| Formula | System | Method | Remark | Distance from the Bi atom to its nearest neighbour, Si (charge +2) [Å] | Displacement of the Bi atom from the lattice site (charge +2) [Å] | Distance from the Bi atom to its nearest neighbour, Si (charge 0) [Å] | Displacement of the Bi atom from the lattice site (charge 0) [Å] |
|---|---|---|---|---|---|---|---|
| zincblende SiC | substitutional bismuth on the carbon site | DD-RSH-CAM | this charge state isn't settled | 2.36 | 0.04 | 2.36 | 0.02 |